DFT results

Compound; Method; Remark; Upper limit of log10 k∞ (k∞ in s⁻¹) at 200 °C; Upper limit of log10 k∞ (k∞ in s⁻¹) at 300 °C; Upper limit of log10 k∞ (k∞ in s⁻¹) at 400 °C
gas-phase reaction Hf(nBu)Cl3 → HfCl3 + nBu; a collision-limit estimate on ωB97M(2)//PBE0-D3(BJ); not checked against measurements; -14.9; -8.9; -4.7
gas-phase reaction Pt(MeCp)Me3 → Pt(MeCp)Me2 + Me; a collision-limit estimate on r2SCAN-D4//PBE0-D3(BJ); not checked against measurements; -3.0; 0.8; 3.5
gas-phase reaction SiCpF3 → SiF3 + Cp; a collision-limit estimate on PBE0-D3(BJ); not checked against measurements; -16.7; -10.3; -5.9
gas-phase reaction AsH2(SH) → AsH2 + SH; a collision-limit estimate on r2SCAN-D4//PBE0-D3(BJ); not checked against measurements; -10.2; -5.4; -2.1